PBE+D3(BJ) run on WMo2S6 [Cm], sheet, 4 layers finished: mean distance to the nearest neighbour = 2.402 Å, height between the outermost atoms = 21.20 Å, mean spacing of the layers = 6.020 Å
DFT (PBE) run on ordered Hf0.5Ti0.5Si, (010)-cut slab, about 10 Å thick (on the ordered crystal's own axes), with Ta for the outermost Hf finished: mean distance to the nearest neighbour = 2.502 Å, height between the outermost atoms = 9.282 Å, distance from a replaced site to the nearest atom of the rest of the film = 2.470 Å
DFT (PBEsol) run on Li2Sr2CTe(100) slab [Pmn21], 4.1 Å film finished: mean distance to the nearest neighbour = 2.411 Å, distance between the film's outermost nuclei = 3.141 Å, shortest distance between two atoms = 2.123 Å
DFT (PBE) run on AgAl, (11-20)-cut slab, about 9 Å thick, with Sn for the outermost Al finished: mean distance to the nearest neighbour = 2.757 Å, height between the outermost atoms = 8.124 Å, distance from a replaced site to the nearest atom of the rest of the film = 2.890 Å
DFT (PBEsol) run on Mg3Cu5(010) slab [Amm2], 17.9 Å film finished: mean distance to the nearest neighbour = 2.543 Å, distance between the film's outermost nuclei = 16.91 Å, shortest distance between two atoms = 2.441 Å
DFT (PBEsol) run on SnPb3Se2Te2(100) slab [C2/m], 7.2 Å film finished: mean distance to the nearest neighbour = 2.937 Å, distance between the film's outermost nuclei = 6.117 Å, shortest distance between two atoms = 2.892 Å
DFT (PBE) run on FeTeS(010) slab [Pmn21], 19.4 Å film (remark: doubtful) finished: mean distance to the nearest neighbour = 2.317 Å, distance between the film's outermost nuclei = 20.55 Å, shortest distance between two atoms = 2.124 Å
DFT (PBE) run on B1 silver chloride(001) slab, 11.2 Å film finished: mean distance to the nearest neighbour = 2.780 Å, distance between the film's outermost nuclei = 8.584 Å, shortest distance between two atoms = 2.755 Å